Relaxed structures from a DFT study of Co substituting for Ru at the coincidence interface of RuAl(110) with N-terminated TiN(111)

They can include metastable forms and reference structures, such as a clean host or a free molecule. Learned potentials proposed many of the starting structures, and made any amorphous part.

A slab (Al78CoN84Ru77Ti63, net moment 3.8 μB), relaxed in r2SCAN with the first 68 atoms held:
303
Lattice="-2.9827 8.4365 0 -17.8964 -4.2182 0 0 0 32.23" pbc="T T F"
Ti -1.321 0.802 12.336
Ti -6.276 -0.769 12.412
Ti -9.238 -0.168 12.442
Ti -15.205 1.019 12.412
Ti -4.257 1.421 12.355
Ti -18.213 1.636 12.414
Ti -8.235 4.855 12.425
Ti -11.225 5.445 12.398
Ti -3.301 6.458 12.401
Ti -11.24 -2.417 12.469
Ti -17.233 -1.185 12.519
Ti -12.188 0.432 12.473
Ti -7.21 2.055 12.483
Ti -10.185 2.658 12.524
Ti -13.209 3.204 12.53
Ti -16.2 3.789 12.487
Ti -5.223 4.242 12.515
Ti -19.212 4.401 12.464
Ti -6.272 7.06 12.455
Ti -14.247 -1.791 12.582
Ti -2.273 3.633 12.556
N -3.921 3.05 13.396
N -17.866 3.3 13.392
N -6.909 3.782 13.394
N -1.998 5.39 13.387
N -2.969 8.17 13.4
N -2.942 0.342 13.499
N -0.981 2.365 13.473
N -14.887 2.618 13.476
N -9.933 4.431 13.505
N -4.916 5.973 13.455
N -12.853 -2.908 13.636
N -15.898 -2.361 13.563
N -10.828 -0.698 13.597
N -16.986 0.495 13.564
N -5.899 0.877 13.577
N -8.864 1.602 13.601
N -11.845 2.06 13.577
N -12.892 4.904 13.593
N -7.933 -1.406 13.687
N -13.88 -0.031 13.684
N -7.905 6.545 13.69
Ru -12.301 -0.96 15.003
Ru -15.267 -0.964 15.062
Ru -9.402 -0.799 15.101
Ru -6.415 -0.804 15.058
Al -1.974 1.276 15.077
Ru -9.4 3.31 15.141
Ru -12.399 3.364 15.148
Al -10.833 5.459 15.139
Al -16.813 -3.007 15.232
Ru -18.279 -0.886 15.155
Al -13.861 1.266 15.199
Al -10.934 1.277 15.225
Ru -6.46 3.392 15.242
Ru -6.472 7.604 15.171
Al -13.825 -3.034 15.338
Al -16.813 1.253 15.299
Al -7.927 1.266 15.298
Al -4.974 1.277 15.258
Ru -18.278 3.332 15.291
Ru -3.528 3.348 15.3
Ru -15.349 3.351 15.258
Al -13.794 5.417 15.286
Al -1.943 5.439 15.27
Al -7.901 5.463 15.307
Al -4.966 5.511 15.307
Ru -3.383 7.598 15.253
N -15.861 -2.291 6.54
N -7.932 -1.292 6.541
N -2.956 0.321 6.501
N -16.856 0.518 6.537
N -5.947 0.921 6.52
N -8.925 1.519 6.55
N -0.953 2.533 6.512
N -3.948 3.134 6.51
N -17.85 3.334 6.534
N -6.937 3.728 6.523
N -9.92 4.326 6.541
N -1.95 5.341 6.513
N -4.942 5.941 6.506
N -7.933 6.54 6.518
N -2.943 8.158 6.506
N -12.888 -2.898 6.559
N -10.907 -0.689 6.56
N -13.879 -0.088 6.559
N -11.898 2.117 6.564
N -14.872 2.724 6.558
N -12.898 4.931 6.558
Ti -2.617 2.022 7.247
Ti -4.607 7.643 7.237
Ti -14.541 -3.407 7.305
Ti -17.523 -2.799 7.264
Ti -9.58 -1.805 7.302
Ti -12.554 -1.201 7.317
Ti -15.535 -0.594 7.3
Ti -4.616 -0.192 7.252
Ti -18.522 0.012 7.269
Ti -7.596 0.407 7.294
Ti -10.569 1.007 7.322
Ti -13.548 1.609 7.317
Ti -16.531 2.217 7.29
Ti -5.604 2.622 7.269
Ti -19.515 2.822 7.255
Ti -8.588 3.219 7.293
Ti -11.57 3.817 7.309
Ti -14.55 4.422 7.316
Ti -3.614 4.832 7.263
Ti -6.6 5.428 7.265
Ti -9.584 6.028 7.278
N -17.191 -1.181 8.83
N -6.275 -0.771 8.814
N -9.256 -0.168 8.844
N -1.297 0.831 8.792
N -4.285 1.433 8.798
N -18.181 1.627 8.824
N -7.264 2.037 8.829
N -2.278 3.647 8.799
N -16.194 3.843 8.845
N -5.275 4.248 8.796
N -19.182 4.446 8.815
N -8.261 4.843 8.814
N -11.241 5.444 8.837
N -3.276 6.45 8.797
N -6.273 7.054 8.795
N -11.236 -2.387 8.858
N -14.208 -1.79 8.858
N -12.23 0.42 8.861
N -15.201 1.017 8.852
N -10.243 2.634 8.852
N -13.215 3.235 8.858
Ti -2.967 0.285 9.872
Ti -16.838 0.489 9.937
Ti -5.959 0.9 9.931
Ti -0.97 2.509 9.912
Ti -3.957 3.105 9.932
Ti -17.834 3.294 9.937
Ti -9.91 4.327 9.944
Ti -1.953 5.312 9.922
Ti -4.972 5.922 9.926
Ti -7.962 6.53 9.937
Ti -2.923 8.119 9.873
Ti -12.879 -2.907 9.996
Ti -15.856 -2.313 9.978
Ti -7.938 -1.311 9.962
Ti -10.868 -0.714 9.985
Ti -13.838 -0.125 9.98
Ti -8.911 1.514 9.996
Ti -11.892 2.108 9.994
Ti -14.867 2.703 9.969
Ti -6.926 3.719 9.95
Ti -12.897 4.931 9.969
N -17.523 -2.856 11.131
N -2.616 1.968 11.119
N -19.529 2.787 11.119
N -3.614 4.775 11.133
N -6.596 5.405 11.148
N -4.628 7.589 11.108
N -9.574 -1.838 11.206
N -12.56 -1.253 11.249
N -15.541 -0.675 11.231
N -4.614 -0.252 11.157
N -18.524 -0.066 11.171
N -7.584 0.37 11.21
N -10.566 0.978 11.226
N -13.549 1.544 11.211
N -16.536 2.158 11.172
N -5.601 2.583 11.156
N -8.591 3.196 11.189
N -11.568 3.767 11.205
N -14.53 4.357 11.218
N -17.51 4.993 11.195
N -9.571 6.003 11.164
Ru -12.37 1.203 17.227
Ru -0.47 1.228 17.235
Ru -3.415 1.259 17.25
Ru -9.419 5.466 17.227
Ru -15.366 -2.991 17.287
Al -16.83 -0.887 17.311
Al -13.863 -0.891 17.31
Al -10.891 -0.876 17.33
Al -7.874 -0.869 17.345
Al -4.926 -0.862 17.341
Ru -18.328 1.23 17.277
Ru -15.32 1.201 17.251
Ru -9.407 1.204 17.278
Ru -6.418 1.232 17.292
Al -13.822 3.342 17.316
Al -10.877 3.336 17.274
Al -7.936 3.34 17.343
Al -1.893 3.35 17.335
Ru -3.436 5.449 17.285
Ru -15.323 5.471 17.299
Ru -12.342 5.483 17.255
Ru -6.437 5.462 17.318
Al -4.967 7.564 17.327
Al -19.857 3.337 17.374
Al -16.818 3.34 17.385
Al -4.946 3.353 17.416
Al -16.864 -2.989 19.393
Al -13.859 -2.989 19.411
Ru -18.33 -0.876 19.417
Ru -15.353 -0.881 19.405
Ru -12.373 -0.876 19.416
Ru -9.392 -0.876 19.427
Ru -6.408 -0.871 19.426
Al -16.832 1.236 19.396
Al -13.852 1.232 19.393
Al -10.893 1.23 19.398
Al -7.913 1.232 19.418
Al -4.907 1.24 19.404
Al -1.935 1.237 19.389
Ru -18.34 3.346 19.435
Ru -15.335 3.343 19.417
Ru -12.359 3.339 19.387
Ru -9.408 3.34 19.404
Ru -6.431 3.337 19.447
Ru -3.414 3.342 19.439
Al -13.842 5.449 19.411
Al -4.923 5.448 19.418
Al -10.879 5.453 19.405
Al -7.927 5.452 19.407
Al -1.933 5.456 19.41
Ru -6.414 7.566 19.427
Ru -3.443 7.565 19.427
Ru -15.352 -2.984 21.524
Al -16.839 -0.876 21.524
Al -13.857 -0.879 21.527
Al -10.892 -0.878 21.532
Al -7.904 -0.874 21.531
Al -4.919 -0.872 21.535
Ru -18.331 1.235 21.524
Ru -15.345 1.229 21.519
Ru -12.374 1.219 21.53
Ru -9.404 1.229 21.529
Ru -6.411 1.234 21.533
Ru -3.423 1.238 21.529
Ru -0.445 1.235 21.524
Al -19.832 3.343 21.525
Al -16.834 3.342 21.518
Al -13.851 3.341 21.512
Al -10.891 3.341 21.517
Al -7.921 3.34 21.531
Al -4.919 3.344 21.53
Al -1.927 3.347 21.531
Ru -15.35 5.463 21.533
Ru -12.375 5.454 21.528
Ru -9.396 5.453 21.533
Ru -6.418 5.45 21.53
Ru -3.428 5.453 21.531
Al -4.922 7.562 21.534
Al -16.844 -2.981 23.625
Al -13.849 -2.971 23.619
Ru -18.336 -0.874 23.62
Ru -15.332 -0.878 23.612
Co -12.374 -0.878 23.609
Ru -9.415 -0.876 23.618
Ru -6.41 -0.875 23.627
Al -16.836 1.233 23.622
Al -13.855 1.219 23.621
Al -10.899 1.218 23.625
Al -7.908 1.229 23.629
Al -4.917 1.233 23.632
Al -1.932 1.235 23.633
Ru -18.33 3.345 23.617
Ru -15.348 3.349 23.613
Ru -12.377 3.335 23.616
Ru -9.403 3.338 23.624
Ru -6.415 3.34 23.625
Ru -3.426 3.345 23.624
Al -13.872 5.463 23.624
Al -10.89 5.452 23.633
Al -7.906 5.45 23.636
Al -4.921 5.452 23.632
Al -1.929 5.453 23.625
Ru -6.41 7.563 23.627
Ru -3.423 7.563 23.624
Ru -15.349 -2.984 25.711
Al -16.839 -0.876 25.699
Al -13.849 -0.878 25.671
Al -10.902 -0.875 25.675
Al -7.908 -0.874 25.704
Al -4.92 -0.88 25.711
Ru -18.33 1.238 25.718
Ru -15.349 1.231 25.714
Ru -12.379 1.21 25.7
Ru -9.401 1.23 25.718
Ru -6.409 1.233 25.726
Ru -3.425 1.233 25.729
Ru -0.439 1.233 25.726
Al -19.823 3.344 25.705
Al -16.834 3.345 25.701
Al -13.865 3.344 25.701
Al -10.898 3.339 25.707
Al -7.909 3.338 25.71
Al -4.917 3.343 25.709
Al -1.928 3.344 25.706
Ru -9.4 5.447 25.729
Ru -6.411 5.447 25.729
Ru -15.355 5.473 25.697
Ru -12.381 5.458 25.721
Ru -3.421 5.451 25.723
Al -4.916 7.558 25.71

A slab (Al78CoN84Ru77Ti63, net moment 3.2 μB), relaxed in r2SCAN with the first 68 atoms held:
303
Lattice="-2.9827 8.4365 0 -17.8964 -4.2182 0 0 0 32.23" pbc="T T F"
Ti -1.321 0.802 12.336
Ti -6.276 -0.769 12.412
Ti -9.238 -0.168 12.442
Ti -15.205 1.019 12.412
Ti -4.257 1.421 12.355
Ti -18.213 1.636 12.414
Ti -8.235 4.855 12.425
Ti -11.225 5.445 12.398
Ti -3.301 6.458 12.401
Ti -11.24 -2.417 12.469
Ti -17.233 -1.185 12.519
Ti -12.188 0.432 12.473
Ti -7.21 2.055 12.483
Ti -10.185 2.658 12.524
Ti -13.209 3.204 12.53
Ti -16.2 3.789 12.487
Ti -5.223 4.242 12.515
Ti -19.212 4.401 12.464
Ti -6.272 7.06 12.455
Ti -14.247 -1.791 12.582
Ti -2.273 3.633 12.556
N -3.921 3.05 13.396
N -17.866 3.3 13.392
N -6.909 3.782 13.394
N -1.998 5.39 13.387
N -2.969 8.17 13.4
N -2.942 0.342 13.499
N -0.981 2.365 13.473
N -14.887 2.618 13.476
N -9.933 4.431 13.505
N -4.916 5.973 13.455
N -12.853 -2.908 13.636
N -15.898 -2.361 13.563
N -10.828 -0.698 13.597
N -16.986 0.495 13.564
N -5.899 0.877 13.577
N -8.864 1.602 13.601
N -11.845 2.06 13.577
N -12.892 4.904 13.593
N -7.933 -1.406 13.687
N -13.88 -0.031 13.684
N -7.905 6.545 13.69
Ru -12.301 -0.96 15.003
Ru -15.267 -0.964 15.062
Ru -9.402 -0.799 15.101
Ru -6.415 -0.804 15.058
Al -1.974 1.276 15.077
Ru -9.4 3.31 15.141
Ru -12.399 3.364 15.148
Al -10.833 5.459 15.139
Al -16.813 -3.007 15.232
Ru -18.279 -0.886 15.155
Al -13.861 1.266 15.199
Al -10.934 1.277 15.225
Ru -6.46 3.392 15.242
Ru -6.472 7.604 15.171
Al -13.825 -3.034 15.338
Al -16.813 1.253 15.299
Al -7.927 1.266 15.298
Al -4.974 1.277 15.258
Ru -18.278 3.332 15.291
Ru -3.528 3.348 15.3
Ru -15.349 3.351 15.258
Al -13.794 5.417 15.286
Al -1.943 5.439 15.27
Al -7.901 5.463 15.307
Al -4.966 5.511 15.307
Ru -3.383 7.598 15.253
N -15.862 -2.291 6.54
N -7.932 -1.292 6.541
N -2.956 0.321 6.501
N -16.857 0.519 6.537
N -5.947 0.921 6.521
N -8.925 1.518 6.55
N -0.954 2.533 6.512
N -3.948 3.134 6.51
N -17.85 3.335 6.534
N -6.937 3.728 6.523
N -9.92 4.326 6.541
N -1.95 5.341 6.513
N -4.942 5.941 6.506
N -7.933 6.54 6.518
N -2.943 8.158 6.505
N -12.888 -2.898 6.559
N -10.907 -0.689 6.56
N -13.879 -0.087 6.559
N -11.898 2.117 6.564
N -14.872 2.725 6.558
N -12.898 4.931 6.558
Ti -2.617 2.022 7.247
Ti -4.607 7.643 7.237
Ti -14.542 -3.407 7.305
Ti -17.523 -2.799 7.264
Ti -9.581 -1.805 7.302
Ti -12.555 -1.201 7.317
Ti -15.535 -0.594 7.299
Ti -4.616 -0.192 7.251
Ti -18.522 0.012 7.269
Ti -7.596 0.407 7.294
Ti -10.57 1.007 7.322
Ti -13.548 1.609 7.317
Ti -16.531 2.217 7.289
Ti -5.604 2.622 7.269
Ti -19.515 2.822 7.255
Ti -8.588 3.219 7.293
Ti -11.57 3.818 7.309
Ti -14.55 4.423 7.317
Ti -3.614 4.832 7.263
Ti -6.6 5.428 7.265
Ti -9.584 6.028 7.278
N -17.191 -1.181 8.83
N -6.275 -0.77 8.814
N -9.256 -0.168 8.844
N -1.297 0.831 8.792
N -4.285 1.433 8.798
N -18.181 1.627 8.824
N -7.264 2.037 8.829
N -2.278 3.647 8.799
N -16.194 3.843 8.845
N -5.276 4.248 8.796
N -19.182 4.446 8.815
N -8.262 4.843 8.814
N -11.241 5.444 8.837
N -3.276 6.45 8.797
N -6.273 7.054 8.796
N -11.236 -2.387 8.858
N -14.208 -1.79 8.858
N -12.23 0.42 8.861
N -15.201 1.017 8.852
N -10.243 2.634 8.852
N -13.215 3.235 8.858
Ti -2.968 0.286 9.872
Ti -16.838 0.489 9.936
Ti -5.96 0.901 9.932
Ti -0.97 2.509 9.912
Ti -3.957 3.105 9.932
Ti -17.835 3.295 9.937
Ti -9.91 4.327 9.944
Ti -1.953 5.312 9.922
Ti -4.971 5.923 9.925
Ti -7.962 6.53 9.937
Ti -2.923 8.119 9.873
Ti -12.879 -2.907 9.996
Ti -15.856 -2.312 9.977
Ti -7.937 -1.311 9.962
Ti -10.869 -0.714 9.985
Ti -13.838 -0.126 9.979
Ti -8.911 1.514 9.996
Ti -11.892 2.108 9.993
Ti -14.867 2.703 9.969
Ti -6.926 3.719 9.95
Ti -12.897 4.932 9.97
N -17.524 -2.856 11.131
N -2.616 1.968 11.119
N -19.529 2.787 11.119
N -3.614 4.775 11.132
N -6.596 5.405 11.148
N -4.628 7.589 11.108
N -9.574 -1.839 11.206
N -12.56 -1.253 11.249
N -15.541 -0.675 11.231
N -4.615 -0.252 11.157
N -18.524 -0.066 11.171
N -7.584 0.371 11.21
N -10.566 0.978 11.226
N -13.549 1.544 11.211
N -16.536 2.158 11.172
N -5.601 2.583 11.156
N -8.591 3.196 11.189
N -11.568 3.767 11.205
N -14.531 4.357 11.219
N -17.51 4.993 11.196
N -9.571 6.003 11.164
Ru -12.37 1.202 17.227
Ru -0.471 1.227 17.234
Ru -9.419 5.467 17.227
Ru -15.369 -2.995 17.288
Al -16.831 -0.889 17.312
Al -13.865 -0.894 17.309
Al -10.889 -0.876 17.328
Al -7.874 -0.869 17.345
Al -4.924 -0.861 17.34
Ru -18.328 1.231 17.276
Ru -15.32 1.2 17.251
Ru -9.406 1.205 17.278
Ru -6.419 1.233 17.29
Ru -3.413 1.263 17.251
Al -13.821 3.341 17.313
Al -10.877 3.335 17.274
Al -7.937 3.341 17.342
Al -1.892 3.351 17.337
Ru -3.436 5.449 17.284
Ru -15.322 5.47 17.299
Ru -12.342 5.483 17.254
Ru -6.436 5.462 17.317
Al -4.967 7.564 17.327
Al -19.858 3.337 17.377
Al -16.82 3.339 17.387
Al -4.945 3.354 17.418
Al -16.874 -2.991 19.398
Al -13.855 -2.992 19.402
Ru -18.331 -0.877 19.418
Ru -15.356 -0.882 19.406
Ru -12.372 -0.877 19.412
Ru -9.391 -0.877 19.426
Ru -6.407 -0.872 19.424
Al -16.837 1.234 19.396
Al -13.853 1.229 19.395
Al -10.89 1.229 19.398
Al -7.911 1.231 19.417
Al -4.913 1.242 19.395
Al -1.928 1.237 19.397
Ru -18.342 3.344 19.438
Ru -15.332 3.34 19.416
Ru -12.36 3.338 19.387
Ru -9.407 3.34 19.404
Ru -6.433 3.338 19.445
Ru -3.413 3.343 19.442
Al -13.841 5.449 19.413
Al -4.921 5.448 19.418
Al -10.878 5.453 19.403
Al -7.926 5.452 19.406
Al -1.934 5.455 19.411
Ru -6.413 7.567 19.428
Ru -3.445 7.564 19.428
Ru -15.341 -2.987 21.507
Al -16.846 -0.881 21.532
Al -13.861 -0.877 21.519
Al -10.882 -0.879 21.525
Al -7.901 -0.874 21.529
Al -4.924 -0.875 21.532
Ru -18.337 1.231 21.526
Ru -15.353 1.229 21.52
Ru -12.37 1.23 21.523
Ru -9.397 1.231 21.53
Ru -6.41 1.236 21.536
Ru -3.442 1.238 21.513
Ru -0.445 1.235 21.547
Al -19.838 3.344 21.533
Al -16.836 3.336 21.516
Al -13.851 3.338 21.513
Al -10.887 3.341 21.516
Al -7.918 3.343 21.531
Al -4.923 3.35 21.527
Al -1.926 3.343 21.54
Ru -15.351 5.449 21.53
Ru -12.369 5.45 21.531
Ru -9.397 5.453 21.532
Ru -6.416 5.454 21.53
Ru -3.425 5.455 21.533
Al -4.919 7.565 21.542
Al -16.77 -2.989 23.587
Al -13.867 -2.99 23.637
Ru -15.345 -0.871 23.614
Ru -12.372 -0.881 23.62
Ru -9.393 -0.876 23.624
Ru -6.413 -0.872 23.627
Al -16.844 1.219 23.629
Al -13.858 1.233 23.626
Al -10.886 1.23 23.635
Al -7.903 1.235 23.637
Al -4.915 1.237 23.646
Al -2.011 1.237 23.593
Ru -18.327 3.326 23.611
Ru -15.35 3.337 23.614
Ru -12.371 3.342 23.617
Ru -9.399 3.341 23.623
Ru -6.415 3.346 23.623
Ru -3.436 3.358 23.619
Al -13.864 5.448 23.635
Al -10.882 5.453 23.639
Al -7.909 5.45 23.635
Al -4.92 5.464 23.635
Al -1.932 5.451 23.638
Ru -6.42 7.555 23.622
Ru -18.338 -0.919 23.674
Ru -3.424 7.602 23.675
Co -0.441 1.233 25.564
Ru -15.375 -2.991 25.73
Al -16.805 -0.874 25.708
Al -13.864 -0.883 25.706
Al -10.886 -0.875 25.709
Al -7.902 -0.878 25.711
Al -4.92 -0.872 25.712
Ru -18.327 1.224 25.728
Ru -15.347 1.238 25.723
Ru -12.378 1.232 25.729
Ru -9.394 1.23 25.73
Ru -6.414 1.235 25.732
Ru -3.408 1.237 25.737
Al -19.787 3.324 25.708
Al -16.843 3.34 25.703
Al -13.861 3.345 25.702
Al -10.887 3.341 25.71
Al -7.907 3.339 25.708
Al -4.92 3.344 25.71
Al -1.973 3.359 25.711
Ru -15.354 5.448 25.727
Ru -9.393 5.45 25.734
Ru -6.417 5.446 25.73
Ru -12.376 5.454 25.73
Ru -3.433 5.461 25.731
Al -4.957 7.557 25.712

A slab (Al78CoN84Ru77Ti63, net moment 2.1 μB), relaxed in r2SCAN with the first 68 atoms held:
303
Lattice="-2.9827 8.4365 0 -17.8964 -4.2182 0 0 0 32.23" pbc="T T F"
Ti -1.321 0.802 12.336
Ti -6.276 -0.769 12.412
Ti -9.238 -0.168 12.442
Ti -15.205 1.019 12.412
Ti -4.257 1.421 12.355
Ti -18.213 1.636 12.414
Ti -8.235 4.855 12.425
Ti -11.225 5.445 12.398
Ti -3.301 6.458 12.401
Ti -11.24 -2.417 12.469
Ti -17.233 -1.185 12.519
Ti -12.188 0.432 12.473
Ti -7.21 2.055 12.483
Ti -10.185 2.658 12.524
Ti -13.209 3.204 12.53
Ti -16.2 3.789 12.487
Ti -5.223 4.242 12.515
Ti -19.212 4.401 12.464
Ti -6.272 7.06 12.455
Ti -14.247 -1.791 12.582
Ti -2.273 3.633 12.556
N -3.921 3.05 13.396
N -17.866 3.3 13.392
N -6.909 3.782 13.394
N -1.998 5.39 13.387
N -2.969 8.17 13.4
N -2.942 0.342 13.499
N -0.981 2.365 13.473
N -14.887 2.618 13.476
N -9.933 4.431 13.505
N -4.916 5.973 13.455
N -12.853 -2.908 13.636
N -15.898 -2.361 13.563
N -10.828 -0.698 13.597
N -16.986 0.495 13.564
N -5.899 0.877 13.577
N -8.864 1.602 13.601
N -11.845 2.06 13.577
N -12.892 4.904 13.593
N -7.933 -1.406 13.687
N -13.88 -0.031 13.684
N -7.905 6.545 13.69
Ru -12.301 -0.96 15.003
Ru -15.267 -0.964 15.062
Ru -9.402 -0.799 15.101
Ru -6.415 -0.804 15.058
Al -1.974 1.276 15.077
Ru -9.4 3.31 15.141
Ru -12.399 3.364 15.148
Al -10.833 5.459 15.139
Al -16.813 -3.007 15.232
Ru -18.279 -0.886 15.155
Al -13.861 1.266 15.199
Al -10.934 1.277 15.225
Ru -6.46 3.392 15.242
Ru -6.472 7.604 15.171
Al -13.825 -3.034 15.338
Al -16.813 1.253 15.299
Al -7.927 1.266 15.298
Al -4.974 1.277 15.258
Ru -18.278 3.332 15.291
Ru -3.528 3.348 15.3
Ru -15.349 3.351 15.258
Al -13.794 5.417 15.286
Al -1.943 5.439 15.27
Al -7.901 5.463 15.307
Al -4.966 5.511 15.307
Ru -3.383 7.598 15.253
Co -10.251 2.634 5.622
N -15.86 -2.292 6.538
N -7.934 -1.297 6.536
N -2.965 0.316 6.501
N -16.854 0.515 6.534
N -5.962 0.919 6.515
N -8.948 1.524 6.473
N -11.874 2.115 6.486
N -0.955 2.53 6.511
N -3.952 3.13 6.508
N -17.847 3.328 6.532
N -6.948 3.724 6.535
N -9.923 4.308 6.471
N -1.951 5.338 6.511
N -4.946 5.939 6.504
N -7.944 6.531 6.516
N -2.944 8.155 6.505
N -12.887 -2.905 6.554
N -10.905 -0.689 6.571
N -13.87 -0.086 6.554
N -14.859 2.718 6.555
N -12.889 4.92 6.566
Ti -4.607 7.645 7.24
Ti -14.547 -3.414 7.307
Ti -17.523 -2.8 7.266
Ti -9.573 -1.808 7.32
Ti -12.569 -1.213 7.327
Ti -15.533 -0.594 7.302
Ti -4.625 -0.196 7.255
Ti -18.522 0.009 7.272
Ti -7.611 0.415 7.284
Ti -13.527 1.611 7.308
Ti -2.616 2.017 7.25
Ti -16.529 2.211 7.292
Ti -5.593 2.614 7.279
Ti -19.515 2.819 7.257
Ti -14.563 4.416 7.328
Ti -3.612 4.83 7.266
Ti -6.594 5.439 7.275
Ti -9.589 6.008 7.281
Ti -10.583 0.942 7.429
Ti -8.531 3.228 7.384
Ti -11.615 3.846 7.396
N -14.201 -1.789 8.847
N -17.188 -1.182 8.824
N -6.28 -0.772 8.803
N -9.258 -0.166 8.826
N -12.222 0.425 8.846
N -1.299 0.83 8.786
N -15.196 1.017 8.844
N -4.294 1.434 8.787
N -18.178 1.625 8.818
N -7.279 2.038 8.812
N -13.201 3.231 8.843
N -2.279 3.646 8.793
N -16.186 3.84 8.835
N -5.278 4.246 8.793
N -19.179 4.445 8.809
N -8.27 4.842 8.806
N -11.24 5.443 8.823
N -3.277 6.449 8.792
N -6.279 7.05 8.786
N -11.235 -2.391 8.855
N -10.243 2.633 8.866
Ti -2.97 0.283 9.876
Ti -16.836 0.488 9.938
Ti -5.962 0.897 9.932
Ti -0.97 2.508 9.913
Ti -3.955 3.105 9.934
Ti -17.832 3.293 9.939
Ti -1.949 5.312 9.924
Ti -4.968 5.923 9.928
Ti -7.964 6.53 9.939
Ti -2.921 8.118 9.874
Ti -12.877 -2.908 10.001
Ti -15.855 -2.312 9.978
Ti -7.939 -1.311 9.967
Ti -10.875 -0.723 10.004
Ti -13.838 -0.125 9.984
Ti -8.914 1.512 10.017
Ti -11.89 2.105 10.017
Ti -14.865 2.699 9.971
Ti -6.919 3.72 9.962
Ti -9.911 4.323 9.971
Ti -12.903 4.935 9.983
N -17.522 -2.856 11.129
N -2.617 1.968 11.117
N -19.528 2.787 11.117
N -3.614 4.774 11.131
N -6.595 5.405 11.148
N -4.629 7.589 11.106
N -9.574 -1.84 11.211
N -15.538 -0.676 11.228
N -4.617 -0.252 11.154
N -18.524 -0.066 11.169
N -7.585 0.37 11.21
N -10.566 0.976 11.233
N -13.549 1.544 11.213
N -16.534 2.158 11.17
N -5.602 2.582 11.155
N -8.589 3.196 11.194
N -11.568 3.768 11.21
N -14.531 4.355 11.219
N -17.51 4.992 11.193
N -9.572 6.004 11.167
N -12.56 -1.254 11.251
Ru -12.371 1.201 17.227
Ru -0.471 1.227 17.234
Ru -9.418 5.467 17.226
Ru -15.369 -2.997 17.289
Al -16.831 -0.889 17.314
Al -13.867 -0.894 17.31
Al -10.89 -0.877 17.326
Al -7.873 -0.869 17.343
Al -4.923 -0.861 17.341
Ru -18.329 1.23 17.277
Ru -15.321 1.199 17.251
Ru -9.407 1.204 17.276
Ru -6.417 1.233 17.29
Ru -3.413 1.264 17.251
Al -13.822 3.341 17.312
Al -10.877 3.335 17.272
Al -7.936 3.34 17.341
Al -1.892 3.351 17.34
Ru -3.436 5.449 17.285
Ru -15.324 5.469 17.299
Ru -12.341 5.483 17.252
Ru -6.436 5.462 17.318
Al -4.967 7.565 17.329
Al -19.858 3.336 17.379
Al -16.822 3.338 17.388
Al -4.944 3.354 17.42
Al -16.873 -2.992 19.398
Al -13.862 -2.994 19.405
Ru -18.33 -0.878 19.42
Ru -15.357 -0.883 19.409
Ru -12.374 -0.879 19.411
Ru -9.391 -0.878 19.422
Ru -6.406 -0.872 19.422
Al -16.838 1.234 19.398
Al -13.853 1.229 19.394
Al -10.889 1.228 19.396
Al -7.913 1.231 19.41
Al -4.907 1.242 19.399
Al -1.929 1.238 19.396
Ru -18.343 3.341 19.444
Ru -15.332 3.34 19.415
Ru -12.359 3.337 19.384
Ru -9.407 3.339 19.4
Ru -6.433 3.337 19.444
Ru -3.412 3.344 19.448
Al -13.838 5.448 19.406
Al -4.92 5.447 19.42
Al -10.878 5.453 19.401
Al -7.926 5.451 19.406
Al -1.934 5.454 19.416
Ru -6.411 7.567 19.431
Ru -3.446 7.564 19.431
Ru -15.354 -2.988 21.516
Al -16.851 -0.882 21.536
Al -13.861 -0.881 21.518
Al -10.879 -0.879 21.52
Al -7.904 -0.876 21.524
Al -4.924 -0.873 21.531
Ru -18.334 1.233 21.526
Ru -15.351 1.227 21.517
Ru -12.368 1.228 21.52
Ru -9.395 1.231 21.527
Ru -6.417 1.235 21.527
Ru -3.429 1.238 21.522
Al -19.843 3.342 21.538
Al -16.834 3.336 21.517
Al -13.85 3.334 21.508
Al -10.887 3.34 21.511
Al -7.919 3.345 21.526
Al -4.924 3.347 21.529
Al -1.92 3.343 21.545
Ru -15.345 5.448 21.52
Ru -12.371 5.448 21.527
Ru -9.399 5.453 21.529
Ru -6.417 5.454 21.527
Ru -3.428 5.451 21.533
Al -4.914 7.565 21.547
Ru -0.445 1.234 21.557
Al -16.825 -2.99 23.621
Al -13.853 -2.99 23.61
Ru -15.346 -0.886 23.61
Ru -12.366 -0.878 23.614
Ru -9.393 -0.878 23.619
Ru -6.42 -0.877 23.621
Al -16.831 1.232 23.63
Al -13.86 1.227 23.62
Al -10.88 1.231 23.632
Al -7.906 1.232 23.639
Al -4.93 1.235 23.618
Al -1.956 1.235 23.628
Ru -18.329 3.342 23.61
Ru -15.342 3.338 23.612
Ru -12.371 3.337 23.611
Ru -9.399 3.343 23.617
Ru -6.423 3.342 23.621
Ru -3.434 3.339 23.617
Al -13.862 5.449 23.637
Al -10.889 5.449 23.636
Al -4.934 5.449 23.636
Al -1.932 5.449 23.639
Al -7.907 5.454 23.629
Ru -6.419 7.569 23.618
Ru -18.335 -0.892 23.688
Ru -3.427 7.572 23.689
Ru -15.313 -2.993 25.696
Al -13.846 -0.86 25.694
Al -10.888 -0.883 25.706
Al -7.9 -0.873 25.708
Al -4.939 -0.898 25.701
Al -16.761 -0.84 25.693
Ru -18.315 1.189 25.726
Ru -15.321 1.25 25.728
Ru -12.369 1.237 25.722
Ru -9.395 1.225 25.733
Ru -6.399 1.237 25.728
Ru -3.471 1.237 25.703
Al -19.75 3.285 25.693
Al -16.835 3.308 25.695
Al -10.887 3.34 25.705
Al -7.916 3.323 25.708
Al -13.852 3.358 25.702
Al -4.929 3.374 25.703
Al -2.01 3.395 25.696
Ru -15.369 5.444 25.724
Ru -9.402 5.441 25.727
Ru -6.443 5.431 25.735
Ru -12.375 5.456 25.733
Ru -3.445 5.493 25.729
Al -5.001 7.52 25.698
